Simulation summary

HSE06-D3//r2SCAN+rVV10 run on TiBr4 adsorbed on amorphous SiO2 with 4.1 OH per nm², coverage 0.69 per nm², intact (remark: the same calculation in r2SCAN+rVV10 missed its lab check; one small patch, and a learned potential made the glass; the surface is metastable, as it has a lower form) finished: adsorption energy (negative if bound) = -1.00 eV
rev-vdW-DF2 run on SiH2F2 adsorbed on Si-terminated C54-TiSi2(111) (remark: this method missed its lab check; some starts fell apart, so it may be short-lived) finished: adsorption energy (negative if bound) = -0.39 eV, formation energy (against HF(g), SiH4(g) and H2(g)) = -2.87 eV
rev-vdW-DF2//r2SCAN+rVV10 run on atomic O adsorbed on Si0.5Ge0.5(100)-(2×1), with one H on each dimer atom, coverage 0.82 per nm² (remark: not checked against measurements; one random arrangement of the alloy; a bond of the surface opens) finished: adsorption energy (negative if bound) = -6.52 eV, adsorption energy (against half a free O2 molecule) = -3.44 eV
rev-vdW-DF2//r2SCAN+rVV10 run on Si(OEt)4 adsorbed on β-Si3N4(0001) with 6.0 OH and 6.0 NH per nm², undissociated, 0.67 molecules/nm² (remark: not checked against measurements; the surface is metastable, as it has a lower form) finished: adsorption energy (negative if bound) = -1.01 eV
r2SCAN+rVV10//rev-vdW-DF2 run on SiH3OC(CH3)(CHC(CH3)(O)) adsorption on Si-terminated CoSi2(111) (remark: the same calculation in rev-vdW-DF2 missed its lab check; a lower, chelated state may have been missed) finished: adsorption energy (negative if bound) = -1.41 eV, formation energy (against CH4(g), H2O(g), SiH4(g) and H2(g)) = 4.42 eV
optB88-vdW//rev-vdW-DF2 run on MoO2I bound to the silicon-terminated (10-11) face of hexagonal-phase MoSi2 (remark: the same calculation in rev-vdW-DF2 missed its lab check) finished: adsorption energy (negative if bound) = -4.94 eV, formation energy (against Mo(s), HI(g), H2O(g) and H2(g)) = -3.50 eV
rev-vdW-DF2 run on Hf(OMe)4 adsorbed on bare TiN(100), undissociated, 0.86 molecules/nm² (remark: the same calculation in r2SCAN+rVV10 missed its lab check; counts from the monomer, though the vapour can be largely dimers) finished: adsorption energy (negative if bound) = -3.23 eV
RPBE-D3//r2SCAN+rVV10 run on ClF3 adsorbed on a freestanding MoS2 monolayer with one S vacancy per 16 top-layer S sites, undissociated, 0.72 molecules/nm² (remark: not checked against measurements; at best metastable, as a reacted form is lower in r2SCAN+rVV10) finished: adsorption energy (negative if bound) = -0.34 eV
rev-vdW-DF2//r2SCAN+rVV10 run on AlMe2Cl adsorbed on hydroxylated monoclinic HfO2(001), with 7.6 bridging OH per nm², coverage 0.95 per nm², intact (remark: not checked against measurements; counts from the monomer, though the vapour can be largely dimers) finished: adsorption energy (negative if bound) = -1.92 eV
vdW-DF2 run on Hf(NMe2)4 on the clean Pd(111) surface, undissociated, 0.95 molecules/nm² (remark: the same calculation in r2SCAN+rVV10 missed its lab check) finished: adsorption energy (negative if bound) = -1.93 eV
HSE06-D3//r2SCAN+rVV10 run on EtCOOH adsorbed on Si(100)-(2×1), with one H on each dimer atom, undissociated, 0.85 molecules/nm² (remark: not checked against measurements; at best metastable, as a reacted form is lower in r2SCAN+rVV10) finished: adsorption energy (negative if bound) = -0.39 eV
ωB97M-V//r2SCAN+rVV10 run on Hf(OMe)4 adsorbed on bare monoclinic WO3(001), undissociated, 0.92 molecules/nm² (remark: not checked against measurements; partly dissociated, with a bond stretched by over 18%; counts from the monomer, though the vapour can be largely dimers) finished: adsorption energy (negative if bound) = -2.63 eV
optB88-vdW//rev-vdW-DF2 run on CO2 on the Al-terminated (110) surface of Al3Ta (remark: the same calculation in rev-vdW-DF2 missed its lab check) finished: adsorption energy (negative if bound) = -1.03 eV, formation energy (against H2O(g), CH4(g) and H2(g)) = 0.84 eV
rev-vdW-DF2 run on CH3CH2OH adsorbed on Rh(111) with an Cl precoverage of 6.0 nm⁻², lateral cell area: 1.01 nm² (remark: this method missed its lab check on clean surfaces) finished: adsorption energy (negative if bound) = -0.84 eV, change in adsorption energy from the clean surface (positive if weaker) = -0.09 eV
r2SCAN+rVV10//rev-vdW-DF2 run on Al(C2H5)2(2,4-pentanedionate) on IrAl(110) with Al/Ir termination, acac: acetylacetonate (remark: the same calculation in rev-vdW-DF2 missed its lab check; a bond is so stretched that an adsorbate may be little more than its pieces) finished: adsorption energy (negative if bound) = -2.44 eV, formation energy (against Al(s), CH4(g), H2O(g) and H2(g)) = 4.70 eV
HSE06-D3//r2SCAN+rVV10 run on trisilylamine adsorbed on bare monoclinic ZrO2(-111), undissociated, 0.75 molecules/nm² (remark: not checked against measurements; at best metastable, as a reacted form is lower in r2SCAN+rVV10) finished: adsorption energy (negative if bound) = -2.00 eV
vdW-DF2 run on BuSH adsorbed on bare NiSi(010), in the setting Pnma, whose b is the shortest axis, undissociated, 0.89 molecules/nm² (remark: not checked against measurements; the thin slab distorts; the surface is metastable, as it has a lower form; at best metastable, as a reacted form is lower in r2SCAN+rVV10) finished: adsorption energy (negative if bound) = -0.67 eV
vdW-DF2 run on acetone adsorbed on bare Cu(111), undissociated, 1.14 molecules/nm² (remark: the same calculation in r2SCAN+rVV10 missed its lab check) finished: adsorption energy (negative if bound) = -0.35 eV
optB88-vdW//rev-vdW-DF2 run on Ru(10-11) with adsorbed HN(CH3)2 (remark: the same calculation in rev-vdW-DF2 missed its lab check) finished: adsorption energy (negative if bound) = -1.54 eV, formation energy (against CH4(g), NH3(g) and H2(g)) = 0.34 eV
r2SCAN+rVV10//rev-vdW-DF2 run on CH2CO adsorbate on Ni-terminated δ-Ni2Si(100) (lattice axes b < a < c) (remark: the same calculation in rev-vdW-DF2 missed its lab check) finished: adsorption energy (negative if bound) = -1.65 eV, formation energy (against CH4(g), H2O(g) and H2(g)) = 2.64 eV
rev-vdW-DF2 run on Zr(NMe2)4 adsorbed on bare Ni(111), undissociated, 1.20 molecules/nm² (remark: the same calculation in r2SCAN+rVV10 missed its lab check) finished: adsorption energy (negative if bound) = -2.66 eV
optB88-vdW//rev-vdW-DF2 run on HCN adsorbed on Sc/Si-terminated ScSi(010) (axes c < a < b) (remark: the same calculation in rev-vdW-DF2 missed its lab check) finished: adsorption energy (negative if bound) = -1.86 eV, formation energy (against CH4(g), NH3(g) and H2(g)) = 1.23 eV
ωB97M-V//r2SCAN+rVV10 run on disilazane adsorbed on hydroxylated α-Al2O3(0001), with 15.3 bridging OH per nm², undissociated, 0.73 molecules/nm² (remark: not checked against measurements) finished: adsorption energy (negative if bound) = -0.81 eV
RPBE//rev-vdW-DF2 run on atomic Cl adsorbed on Ir(111) precovered with 6.8 Cl per nm², 1.03 nm² cell (remark: the same calculation in rev-vdW-DF2 missed its lab check on clean surfaces) finished: adsorption energy (negative if bound) = -2.28 eV, change in adsorption energy from the clean surface (positive if weaker) = 0.29 eV